Calculated properties

1. zinc-blende AlAs (F-43m), uniaxial strain ∥ [110]: -1.5%: GFN1-xTB (tight binding) E_strain 1.208 meV per atom, uniaxial stress (+ tensile, − compressive) -1.220 GPa
2. orthorhombic Si2N2O (Cmc21), -1.6% (100) biaxial strain: OFR2 E_strain 5.310 meV per atom, average of the two in-plane principal stresses (tension taken as positive) -4.192 GPa
3. hexagonal TiPdGe (P-62m), uniaxial strain ∥ [11-20]: -0.5%: PET-OMat-S (machine-learned potential) E_strain 0.174 meV per atom, uniaxial stress (+ tensile, − compressive) -0.669 GPa
4. orthorhombic ordered Cs0.5Rb0.5Te (Pmc21), +1% (001) biaxial strain: PET-OMat-S+D3(BJ) (machine-learned potential) E_strain 0.595 meV per atom, average of the two in-plane principal stresses (tension taken as positive) 0.223 GPa
5. orthorhombic CaGeO3 perovskite, -1.5% (100) biaxial strain: PET-MAD-S 1.6 (machine-learned potential) E_strain 6.213 meV per atom, average of the two in-plane principal stresses (tension taken as positive) -6.514 GPa
6. hexagonal Cs2AgAuTe2 (P-6m2), uniaxial strain ∥ [0001]: -1%: DFT (PBEsol) E_strain 0.348 meV per atom, uniaxial stress (+ tensile, − compressive) -0.314 GPa
7. rhombohedral Al4C3, +0.75% (11-20) biaxial strain: SCAN+rVV10 E_strain 1.489 meV per atom, average of the two in-plane principal stresses (tension taken as positive) 2.837 GPa
8. Sr2MgSb2 (Cmc21), -2.4% uniaxial strain along [001]: AM05 E_strain 1.387 meV per atom, uniaxial stress (+ tensile, − compressive) -0.505 GPa
9. tetragonal ordered Hg0.5Cd0.5C2N2S2 (I-4), uniaxial strain ∥ [100]: +3%: r2SCAN meta-GGA E_strain 1.103 meV per atom, uniaxial stress (+ tensile, − compressive) 0.564 GPa
10. cubic Ca2AuBi (Fm-3m), under biaxial strain of -2.25% in the (001) plane, other dimensions fixed: revTPSS E_strain 10.64 meV per atom, average of the two in-plane principal stresses (tension taken as positive) -2.846 GPa
11. 2H-CuAlO2 (P63/mmc), +1% (11-20) biaxial strain: r2SCAN meta-GGA E_strain 2.849 meV per atom, average of the two in-plane principal stresses (tension taken as positive) 4.880 GPa
12. In2Al5As6Sb (R3m), -1.5% biaxial strain in the (0001) plane: r2SCAN meta-GGA E_strain 5.285 meV per atom, average of the two in-plane principal stresses (tension taken as positive) -2.272 GPa